Formula	Symmetry	Method	Density of states N(E) averaged over approximately E_F ± 0.4 eV [states/eV per atom]
KCuF₃ (potassium copper fluoride)	Pm3̄m	DFT-HSE06	0.268